crystal & symmetry & theory & energy of mixing from RbSiH2 and CsSiH2 in the C2 structure [meV/atom] \\
\hline
ordered Cs0.5Rb0.5SiH2 & P1 & mBEEF & 2.740 \\